With DFT (r2SCAN), we obtain for the Σ29 (520)[001] symmetric tilt grain boundary in bcc W (remark: not checked against measurements) a work of separation to the crystal's plain, relaxed faces of 5.28 J/m² and a work of cleaving the perfect crystal on the boundary's planes of 8.11 J/m².
Calculations on the Σ43 (761)[-111] symmetric tilt grain boundary in bcc Ta with DFT (r2SCAN) (remark: not checked against measurements; may depend on the cell's size) yield a work of separation to the crystal's plain, relaxed faces of 4.43 J/m².
Calculations on the (11-20) twin boundary in WC-type TaN with DFT (r2SCAN) (remark: not checked against measurements) yield a work of separation to the crystal's plain, relaxed faces of 5.83 J/m² and a work of cleaving the perfect crystal on the boundary's planes of 6.77 J/m².